Crystal & Symmetry & System & Method & Ionization potential [eV] \\
\hline
SrYAgSe3(011) surface & Cmcm & Ag-terminated, with Se beneath, from the bulk band edges & r2SCAN+rVV10 & 5.51 \\
Ca6HfO8(210) surface & Fm-3m & O-terminated, with Ca2HfO2 beneath, from the bulk band edges & HSE & 6.05 \\
Ga2TiO5(011) surface & Cmcm & terminated by half a plane of O, with GaTiO beneath, from the bulk band edges & r²SCAN & 7.33 \\
SbSe2 & C2/m & (11-2) surface, ending in SbSe2 over SbSe2, from the bulk band edges & HSE & 5.48 \\
InV2O6(010) surface & C2 & V-terminated, with 2 O beneath, from the bulk band edges & HSE & 8.68 \\
NiGaCr4Se8(111) surface & F-43m & Ga-terminated, with 4 Se beneath, from the bulk band edges & r²SCAN & 5.95 \\
Ca3C3Cl2(100) surface & Cmcm & Ca3C3Cl2-terminated, with Ca3C3Cl2 beneath, from the bulk band edges & HSE & 4.20 \\
rubidium calcium tribromide(010) surface & Pnma & terminated by half a plane of RbBr, with Br beneath, from the bulk band edges & r2SCAN+rVV10 & 6.65 \\
B4 magnesium selenide(11-20) surface & - & MgSe-terminated, with MgSe beneath, from the bulk band edges & r2SCAN+rVV10 & 6.56 \\
gadolinium copper oxide(311) surface & Cmce & terminated by half a plane of O, with 2 O and Gd2O beneath, from the bulk band edges & r²SCAN & 5.44 \\
Ca4MgSe5(10-17) surface & R-3m & terminated by half a plane of Mg, with Se beneath, from the bulk band edges & r2SCAN+rVV10 & 4.97 \\
S-FAP(10-11) surface & P63/m & terminated by half a plane of O, with Sr, half a plane of O and O beneath, from the bulk band edges & HSE & 6.73 \\
SrCu2(SeO3)2Cl2(101) surface & P21 & Cl-terminated, with CuCl, SeO and SrO beneath, from the bulk band edges & HSE & 8.46 \\
Zn3Se2S(010) surface & Cc & Zn2Se2-terminated, with Zn2SeS beneath, from the bulk band edges & HSE & 6.38 \\
ZnGa2SiAs4(101) surface & I-42m & terminated by half a plane of Zn, with As beneath, from the bulk band edges & r²SCAN & 4.92 \\
BaLu2O4 & Fd-3m & (311) surface, ending in half a plane of Lu over 2 O, from the bulk band edges & r²SCAN & 4.23 \\
Ag2SiS3(100) surface & Cmc21 & AgS-terminated, with SiS beneath, from the bulk band edges & r²SCAN & 5.80 \\
SrGa2Sb2O7(10-14) surface & R32 & O-terminated, with Ga, O and SbO beneath, from the bulk band edges & r²SCAN & 6.18 \\
Ca3Al2P4(10-1) surface & C2/c & Al-terminated, with CaP beneath, from the bulk band edges & r²SCAN & 4.10 \\
K3Ta2S11 & C2/c & (001) surface, ending in KS (out of KS2) over S (out of KS2), K, 2 S, KS, Ta2S2, 2 S, 4 S, 2 S, Ta2S2, KS, 2 S, K, KS2, KS2 and K, from the bulk band edges & HSE & 5.34 \\
SrAgVO4(001) surface & P21/m & O-terminated, with Ag and V beneath, from the bulk band edges & r²SCAN & 6.74 \\
Cu3NbSeS3(11-20) surface & R3m & terminated by half a plane of Cu2S2, with CuNbSeS beneath, from the bulk band edges & HSE & 5.41 \\
ordered Cu2Hg0.6Zn0.4SnS4(20-1) surface & C2 & Cu-terminated, with S, Sn and CuS2 beneath, from the bulk band edges & r²SCAN & 5.35 \\
Cu2HgSiSe3S(11-1) surface & Cm & terminated by half a plane of Hg, with S beneath, from the bulk band edges & HSE & 5.41 \\